Computed values

rev-vdW-DF2//r²SCAN+rVV10 predicts that the removal of one surface atom as SiF4(g) on HF-adsorbed Si(100) (θ = 5.1 HF/nm², clean starting surface: p(2×2), buckled dimers) (1.18 nm² supercell) (remark: not checked against measurements; a rebuilt layer, which a real surface needn't reach; an upper bound) has a minimum removal energy over the sites sampled, any ligands coming from the surface of 2.18 eV.